Calculated properties

formula, symmetry, case, method, cell volume per atom [Å³/atom]
MgPb₃Sn₂Te₆, C2/m, 4 GPa, PET-OMat-S (machine-learned potential), 30.5